Computed values

YSc3GeBiTe2 [Pm] / DFT-r2SCAN / mean interatomic distance between scandium and its 6 nearest neighbouring atoms 2.952 Å / mean interatomic distance between yttrium and its 6 nearest neighbouring atoms 3.025 Å
ScLaSe3 [P21/m] / DFT-HSE06 / mean interatomic distance between scandium and its 6 nearest neighbouring atoms 2.726 Å
LuSc3C2F4 [Cm] / DFT-HSE06 / mean interatomic distance between scandium and its 6 nearest neighbouring atoms 2.252 Å / mean interatomic distance between lutetium and its 6 nearest neighbouring atoms 2.323 Å